DFT results

Q: What does r2SCAN meta-GGA give for Ag$_{2}$Al (#59)?
A: The density of states within about 0.2 eV of the Fermi level is 0.294 states/eV per atom.

Q: What does OFR2 give for Zr$_{2}$V$_{2}$B$_{3}$ (#12)?
A: The density of states within about 0.2 eV of the Fermi level is 0.629 states/eV per atom.

Q: What does HSEsol give for Hf$_{3}$Pt$_{2}$NiAl$_{3}$ (#189) (under uniaxial strain of +2.4% in the [0001] direction)?
A: The density of states within about 0.2 eV of the Fermi level is 0.286 states/eV per atom.

Q: What does DFT (PBEsol) give for NbNiAs (P-62m)?
A: The density of states within about 0.2 eV of the Fermi level is 0.643 states/eV per atom, the shear modulus (Hill average) is 75.31 GPa, the Young's modulus (Hill average) is 201.4 GPa, the elastic constant C11 is 305.3 GPa, the elastic constant C12 is 129.2 GPa and the elastic constant C13 is 182.3 GPa.